| Formula | Space group | Theory | Computed bandgap energy [eV] |
|---|---|---|---|
| ZrNAt | #59 | HSE06 | 1.55 |